Calculated properties

With r²SCAN, we obtain for lithium niobate in R3c (LiNbO3-type structure, in tension along [0001], other stresses relaxed) (remark: this method missed its lab check; in r2SCAN an instability sets in before the peak) a theoretical tensile strength, taken at the first true-stress peak of 26.0 GPa and a normalised ideal strength σid/E of 0.127.

With PBEsol, we obtain for interstitial O at the coincidence interface of tetragonal MoSi2(110) with N-terminated TiN(111) (one solute atom per 0.71 nm², matched at 4:9 surface cells, rotated by 0.1°, TiN strained by 0.9% and 0.6%) (remark: not checked against measurements; an idealized interface, with no sites tried inside the TiN) a lowest segregation energy relative to an interstitial site in bulk MoSi2 (negative = favored) of -3.44 eV.

With r²SCAN, we obtain for Si on La's site next to interstitial H in hexagonal La2O3 in P-3m1 (in its lowest form at each charge) (remark: not checked against measurements) a relaxation volume in charge state 0 of -1.4 Å³, a slope of the defect formation energy versus biaxial strain in the (001) plane (tensile positive) for charge state 0 of 196 meV/%, a lowest slope of formation energy vs. tensile strain among defect orientations, uniaxial stress along [100], charge 0 of 16 meV/% and a rate of change of the formation energy with uniaxial-stress tensile strain along [100], q = 0, highest value over orientations of 48 meV/%.

Calculations on the fcc Ir(111)/hcp Ti(0001) (7 atomic layers)/fcc Ir(111) stack (listed from the bottom up, matched at 16:13:16 surface cells, strained by up to 1.8%, each crystal's close-packed rows turned from the last one's by 14° then 14°, the two leads twinned) with RPBE (remark: the same calculation in r2SCAN missed its lab check; an idealized interface) yield an adhesion energy between the titanium layer and the upper iridium of 4.87 J/m².

With HSE06, we obtain for H_i in a stack of amorphous Al2O3 between Mo(110) electrodes at 6.2 excess O per square nanometre (6.8 Å from the electrode's outer plane at interface 1, in the amorphous Al2O3, 8.9×10¹³ per cm²) (remark: one site in one model) a charge state adopted at the electrode's Fermi energy of -1 e, an electron transfer to the electrode from the defect (QTAIM/Bader), number of electrons of -0.47, a closest-neighbor bond length of the H atom, to Al of 1.59 Å and a net Bader charge of the H atom of -0.74 e.

With B2GP-PLYP-D3(BJ)//ωB97X-D3(BJ), we obtain for the gas-phase dissociative ionization e⁻ + WO(OH) → W(OH)⁺ + O + 2 e⁻ (remark: not checked against measurements) a thermochemical threshold at 0 K of 15.17 eV.

Calculations on the reaction Ru(EtCp)* + H2 → RuH* + EtCpH on amorphous Ta2O5 with 4.7 OH per nm², carrying the product of O-H* + Ru(EtCp)2 → O-Ru(EtCp)* + EtCpH (1.27 nm² cell, gas at 10 Pa) with transition-state theory on rev-vdW-DF2//r2SCAN+rVV10 (remark: not checked against measurements; a lower path may exist; one patch of a glass that a learned potential made; the adsorbed molecule has a nearly broken bond; the saddle covers only part of the step; the slab has a lower form; with estimated vibrations) yield a log10 of the first-order rate constant for reaction of the adsorbed species, in s⁻¹, at 250 °C of 0.4.

With DD-PBE0 on HSE06 geometries, we obtain for the Pt_Si–H_i center in silicon-I (charge 0, spin 1/2, about Cs symmetry, nucleus: Pt with 1 H at 1.62 Å and 4 Si at 2.37 to 2.38 Å, part of the defect and with the most spin) (remark: transition-metal guests' couplings missed their lab check; the orbital term is left out, and may be large) a ¹⁹⁵Pt dipolar hyperfine constant A_dip (A∥ = A_iso + 2A_dip) of 237 MHz.

With rev-vdW-DF2, we obtain for the reaction AlHCl2* → AlCl2* + H* on Cu(111) an Al-H separation at the saddle point for the dissociating bond of 2.07 Å, a modulus of the imaginary harmonic frequency of the transition structure on a rigid slab of 359 cm^-1 and a transition-state net Bader charge of the adsorbate of 0.15 e.

Calculations on an O atom (neighbours Zn at 1.97 Å (which has 4 O), Zn at 2.07 Å (5 O), In at 2.17 Å (6 O), In at 2.24 Å (6 O); H at 2.12 Å; 2.12 Å from the defect) at interstitial H (charge 0; as H on metal; nearest metals Zn at 1.7 Å, Zn at 2.1 Å, Zn at 2.8 Å, Zn at 3.0 Å and Zn at 3.1 Å) in amorphous indium zinc oxide with an atomic In:Zn ratio of 1:3 with r²SCAN (remark: a learned potential made the glass; the structure isn't a minimum in HSE06; this form is never the stable one in HSE06) yield a local s spin magnetization inside the PAW sphere of 0.007 electrons and a spin-up minus spin-down p occupancy of the atom's PAW sphere of 0.102 electrons.

With LDA, we obtain for rutile TiO2 codoped with 1 Pb_Ti and 2 Ta_Ti per 8 f.u. (lowest arrangement found, stress-free, space group Cm, the ideal rutile cell's axes a ≤ b, single domain at 0 K and fixed strain) (remark: the same calculation in r2SCAN+rVV10 missed its lab check; the cell is polar, so this may be a frozen ferroelectric's response; undoped rutile TiO2 comes out much too soft) an average static dielectric constant of 34.8, an εs along a of 30.9, a static κ along the b axis of 30.9 and a static εr along c of 42.8.

With r2SCAN+rVV10, we obtain for CO on the bare surface of amorphous InGaZnO4 (coverage 0.86 per nm², intact) (remark: not checked against measurements; one small patch, and a learned potential made the glass; a bond of the surface opens) an electronic adsorption energy ΔE_ads, exothermic negative of -1.13 eV.